Calculated properties

At the PBEsol level, a neutral B-on-C antisite in a sheet of B6C3SeS2 (36-atom cell) (remark: doubtful: the moment doesn't fit the electron count, so bands are partly filled on this k-mesh) shows a total spin moment per cell of 0.556 Bohr magnetons and a largest local magnetic moment (spin contribution) of 0.030 Bohr magnetons.